Calculated properties

crystal & symmetry & theory & ΔH_f [eV atom⁻¹] \\
\hline
HfO6Pd2 & P-31m & r2SCAN & -1.52 \\